{"compound": "orthorhombic AgCuO6V2", "space_group": "Immm", "method": "r2SCAN", "formation energy [eV/atom]": -1.81}
{"compound": "orthorhombic Ba3MgSr5", "space_group": "Imm2", "method": "TPSS", "remark": "doubtful: it includes the strain energy of another functional's geometry", "formation energy [eV/atom]": 0.03}
{"compound": "tetragonal CHfNNb", "space_group": "P4mm", "method": "HSE06", "formation energy [eV/atom]": -1.16}
{"compound": "ZnMoO4", "space_group": "P21/c", "method": "PBEsol", "formation energy [eV/atom]": -1.82, "measured": "ZnMoO4 (P-1): formation enthalpy = -1139.7 kJ/mol, or -1.9687 eV/atom"}
{"compound": "tetragonal Ca2CuLa", "space_group": "P4mm", "method": "PET-MAD-S 1.6 (machine-learned potential)", "formation energy [eV/atom]": -0.02}
{"compound": "rhombohedral Al2C5Si2Zr2", "space_group": "R-3m", "method": "PET-OMat-S (machine-learned potential)", "formation energy [eV/atom]": -0.35}
{"compound": "monoclinic Li3Lu3SSe5", "space_group": "Cm", "method": "r2SCAN+rVV10", "formation energy [eV/atom]": -1.96}
{"compound": "orthorhombic As3BiCa8O2", "space_group": "Amm2", "method": "SCAN", "remark": "doubtful: it includes the strain energy of another functional's geometry", "formation energy [eV/atom]": -1.85}
{"compound": "tetragonal La4Se5Y", "space_group": "I4/m", "method": "r2SCAN+SOC", "remark": "doubtful: it includes the strain energy of another functional's geometry", "formation energy [eV/atom]": -2.20}
{"compound": "SrLaAuSTe2", "space_group": "Cmcm", "method": "r2SCAN", "formation energy [eV/atom]": -1.58}
{"compound": "CoNi3Pt4Se16", "space_group": "P1", "method": "r2SCAN", "remark": "doubtful: it includes the strain energy of another functional's geometry", "formation energy [eV/atom]": -0.38}
{"compound": "hexagonal CdCu3GaMg", "space_group": "P63mc", "method": "r2SCAN", "formation energy [eV/atom]": -0.17}
{"compound": "monoclinic As2B3Ga2N3", "space_group": "Cm", "method": "WC", "remark": "doubtful: it includes the strain energy of another functional's geometry", "formation energy [eV/atom]": -0.24}
{"compound": "AgInGa4Te8", "space_group": "C2", "method": "PET-MAD-S 1.6 (machine-learned potential)", "formation energy [eV/atom]": -0.42}
{"compound": "cubic VW3", "space_group": "Fm-3m", "method": "HSE06", "remark": "doubtful: it includes the strain energy of another functional's geometry", "formation energy [eV/atom]": -0.10}
{"compound": "MgMo4Ir5", "space_group": "P4/mmm", "method": "HSE06", "remark": "doubtful: it includes the strain energy of another functional's geometry", "formation energy [eV/atom]": -0.34}